First-principles data

KLaRu2O6 (P4/mmm) (-3% biaxial strain in the (100) plane, other dimensions held) was studied in SevenNet-l3i5 (machine-learned potential), where its E_strain equals 29.14 meV/atom and its mean in-plane normal stress in the tension-positive convention equals -12.72 GPa.
Within rev-vdW-DF2, InB2N3 (Amm2, no. 38) is found to have a mean atomic volume of 10.8 Å^3/atom.
Within PET-OMAD-S (machine-learned potential), TiW3C2N2 (P3m1, no. 156) (+1.6% axial strain along [1-100] at fixed cross-section) is found to have an E_strain of 4.537 meV/atom and a uniaxial tensile stress (negative in compression) of 8.822 GPa.
A sheet of MoSSe (under an in-plane biaxial strain of +2.4%) was studied in HSE06@PBE, where its ionization potential equals 5.74 eV.